Within HSE06, with r²SCAN's spin-orbit correction, AlAgS2 in P3m1 is found to have a computed photodiode E_g of 2.84 eV.
Within HSE06, with r²SCAN's spin-orbit correction, SrAl2S4 in Cccm is found to have a computed photodiode E_g of 4.99 eV.
Within HSE06, with r²SCAN's spin-orbit correction, α-La2S3 (wavelength: 670, thickness: 2000, diameter: 20, bias: 3, gap: HSE06, bands: semilocal, electron mobility: 30) (remark: with an input set by hand) is found to have a computed photodiode E_g of 1.57 eV.
orthorhombic LaGaO3 in Pnma was studied in HSE06, with r²SCAN's spin-orbit correction, where its computed photodiode E_g equals 5.42 eV.
Within HSE06, with r²SCAN's spin-orbit correction, YLa3O6 in R-3 is found to have a computed photodiode E_g of 5.38 eV.
AlDy3S6 in Cmc21 (wavelength: 355, thickness: 2000, diameter: 80, bias: 5, gap: HSE06, bands: semilocal) was studied in HSE06, without spin-orbit coupling (remark: 4f levels left out), where its computed photodiode E_g equals 3.17 eV.
Within HSE06, without spin-orbit coupling, Dy2O6S in C2/c (remark: 4f levels left out) is found to have a computed photodiode E_g of 7.09 eV.
InSb3S6 in P21/m was studied in HSE06, with r²SCAN's spin-orbit correction, where its computed photodiode E_g equals 1.05 eV.